Calculated properties

Within PBEsol, Ni2Pd2Si [Cmm2] ((2,2) superlattice) is found to have a formation energy of -0.31 eV/atom.
Within PBEsol, Zr3Ti3CN2 [P-31m] (2 + 2 superlattice) is found to have a formation energy of -1.08 eV/atom.
Within optB86b-vdW, Pb2SeS [R-3m] (1 + 1 superlattice) is found to have a bulk modulus of 56 GPa.
Within mTASK, UNiP2 [P4/nmm] is found to have an average DOS within approximately ±0.4 eV of the Fermi level of 0.920 states/eV per atom, a degree of spin polarisation around E_F of 49.95 % and a highest spin moment of any atom of 1.850 μ_B.